DFT results

Within r2SCAN on r2SCAN+rVV10 geometries, a vacuum-separated Hf0.5Zr0.5O2 (001) slab containing 6 cation planes and constructed from the non-centrosymmetric orthorhombic structure (space group Pca2_1) (polar axis along [001], Hf and Zr ordered in alternate layers, 1×2 supercell, F⁻ adsorbates (positive face) paired with substitutional F_O (negative face), 1 of each per 53 Å²) (remark: not checked against measurements; includes the effect of the field from its faces' net charge) is found to have an excess energy per surface area (mean of both faces, relative to the crystal and free HF and H2O at 0 K) of 1.456 J/m² and an energy relative to the bulk monoclinic (P21/c) phase and free HF and H2O at 0 K of 455.8 meV per cation.
Within r2SCAN+rVV10, a free-standing (001) film of 8 cation layers cut from tetragonal (P42/nmc) HfO2 (indexed on a 3.6 × 3.6 × 5.2 Å cell, in-plane lattice relaxed, with areas as cut, bare) (remark: not checked against measurements; the film left that phase as it relaxed, and what it became depends on the search) is found to have an excess energy per surface area (mean of both faces, relative to the crystal) of 1.205 J/m², an energy relative to the bulk monoclinic (P21/c) phase of 366.7 meV per cation and a magnitude of the difference between its faces' vacuum levels of 0.00 eV.
a free-standing (001) film of 8 cation layers cut from polar orthorhombic (Pca21) ZrO2 (polar axis c, with 2 H2O taken up on each face per 27 Å² cell, faces named by its polarization as cut) was studied in one-shot HSE06 on r2SCAN+rVV10 orbitals and geometries (remark: not checked against measurements; the film left that phase as it relaxed, and what it became depends on the search), where its excess energy per surface area (mean of both faces, relative to the crystal and free H2O at 0 K) equals -0.177 J/m² and its energy relative to the bulk monoclinic (P21/c) phase and free H2O at 0 K equals 25.4 meV per cation.